Computed values

We ran LDA (VWN) on Fe2ZnSi [P4/mmm] and found that its net spin moment is 0.33 μB/atom.